Crystal & Symmetry & System & Functional & Remark & Density of states N(E) averaged over approximately E$_F$ ± 0.4 eV [states/eV per atom] \\
\hline
Ba2CuGe3 & Fmmm & neutral Ge vacancy (site 1 of 2), 24-atom cell & r2SCAN+SOC & - & 0.368 \\
V7Ge & Pm-3 & - & DFT-PBEsol & - & 1.020 \\
Sc$_6$As$_2$Te$_3$Se & C2/m, monoclinic & - & OFR2 & - & 0.522 \\
La$_2$IrRh$_3$Ga$_4$ & C222, orthorhombic & - & r2SCAN+SOC & - & 0.476 \\
BaRhCu$_2$ & R3m, rhombohedral & neutral vacancy on the Ba sublattice (VBa), supercell of 32 atoms & DFT-PBEsol & doubtful: the average over energy may be far from the value at the Fermi level itself, and can even change the other way & 0.562 \\
TiCu2Al & Fm-3m & Na substituting for Cu, 1 in 16 & r2SCAN+D3(BJ)-ATM+SOC & - & 0.422 \\
ZrCo$_3$B$_2$ & R$\bar{3}$m, rhombohedral & W-on-Zr substitution (WZr) (site 1 of 2), 1 out of 6 & DFT-r2SCAN & - & 0.476 \\
Ta$_2$Mo & P$\bar{3}$m1, trigonal & - & TASK & - & 0.900 \\